formula, system, functional, remark, energy relative to the wurtzite phase [meV per formula unit]
graphitic-like hexagonal AlN (planarity enforced) with all-Sc cation columns along c making up 25% of the cation sites, unstrained Al36Sc12N48 supercell, r2SCAN, not checked against measurements, 147.5